Computed values

Ba6Ni2SiO7 in P1 (middle pair) was studied in r2SCAN meta-GGA, where its net spin magnetization integrated over the cell equals 6 μB and its maximum site-projected spin moment equals 1.419 μB.
Y substituting for Ba in Ba2V2O7 in C2/m (25% Y) was studied in GGA-PBEsol, where its net spin magnetization integrated over the cell equals 1 μB and its maximum site-projected spin moment equals 0.185 μB.
Within AM05, the point defect V_H[0] in RbGaPH in P3m1, No. 156 (36-atom host supercell) is found to have a net spin magnetization integrated over the cell of 0.926 μB and a maximum site-projected spin moment of 0.298 μB.
The point defect Cu_i[0] in NaSrCuF6 in P312, No. 149 (27-atom host supercell) was studied in r²SCAN+rVV10, where its net spin magnetization integrated over the cell equals 5 μB and its maximum site-projected spin moment equals 1.031 μB.
Within HSE06 hybrid DFT, the point defect Al_As[0] (site 3 of 5) in ordered In0.4Al0.6As in Cm, No. 8 (30-atom host supercell) (remark: doubtful) is found to have a net spin magnetization integrated over the cell of 2 μB.
The point defect Sb_Te (site 3 of 6) in Mg2BeCd3Te6 in P3m1, No. 156 (doped with 16.7% antimony) was studied in r2SCAN meta-GGA (remark: doubtful), where its net spin magnetization integrated over the cell equals 0.379 μB and its maximum site-projected spin moment equals 0.182 μB.
Within AM05, the point defect V_As[0] (site 5 of 7) in InGa5AlAs7 in R3m, No. 160 (42-atom host supercell) (remark: doubtful) is found to have a net spin magnetization integrated over the cell of 0.001 μB and a maximum site-projected spin moment of 0.000 μB.
The point defect Ni_Si (site 1 of 2) in beta-B3Si (1-in-8 replacement) was studied in B1WC, where its net spin magnetization integrated over the cell equals 1.996 μB and its maximum site-projected spin moment equals 0.949 μB.